Calculated properties

monoclinic Cu₂CaRb₂Cl₆ [C2/m]; r2SCAN+rVV10; formation energy from the elements: -1.82 eV atom⁻¹
KLiZn2Br6 [C2/c]; r2SCAN+rVV10; formation energy from the elements: -1.31 eV atom⁻¹
orthorhombic SnAuY₂ [Amm2]; r2SCAN; formation energy from the elements: -0.91 eV atom⁻¹
orthorhombic AlGa₂IrGd₃Ge₂ [Amm2]; r2SCAN; formation energy from the elements: -0.88 eV atom⁻¹
monoclinic BiHoLi₂S₄ [P2/m]; r2SCAN; formation energy from the elements: -1.49 eV atom⁻¹
In2VBr6 [R3]; r2SCAN+U+rVV10; formation energy from the elements: -0.97 eV atom⁻¹
Sr2ZrRuO6 [Fm-3m]; r2SCAN; formation energy from the elements: -2.81 eV atom⁻¹
Ba6Rh2PdAg [R3]; r2SCAN; formation energy from the elements: -0.24 eV atom⁻¹
cubic BiSr₆O₈ [Fm3̄m]; r2SCAN; formation energy from the elements: -2.62 eV atom⁻¹
monoclinic FeAgRbBr₅ [C2/c]; r2SCAN+U+rVV10; formation energy from the elements: -0.93 eV atom⁻¹
cubic Mn₄Be₃Ge₃O₁₂Se [P4̄3n]; r2SCAN+U; formation energy from the elements: -2.19 eV atom⁻¹
orthorhombic UCrSe₃ [Pnma]; r2SCAN; formation energy from the elements: -1.28 eV atom⁻¹